aluminum selenide (Al₂Se₅) [I4/m], -2% [100] uniaxial strain by HSE06 => theoretical band gap 2.31 eV
Ba2Cu2STeSe [Cm], +1% biaxial strain in the (001) plane by HSE06 => theoretical band gap 1.79 eV